First-principles data

compound & system & theory & remark & log10 relative uptake rate of Cu(111) with respect to the bare surface of HfO$_{2}$ at 150 °C \\
\hline
bare Cu(111) surface versus the bare amorphous HfO$_{2}$ surface & initial uptake of tetrakis(tert-butoxo)hafnium with no inhibitor, gas-phase precursor at a pressure of 10 Pa & transition-state theory on optB88-vdW//r2SCAN+rVV10 (no better than guessing on published processes) & r2SCAN+rVV10 missed its lab check on sticking probabilities; first steps on ideal surfaces, not a film's selectivity; one patch of a glass that a learned potential made; this approach missed its lab check on selectivity; uptake on bare HfO2 may be too high & -0.5 \\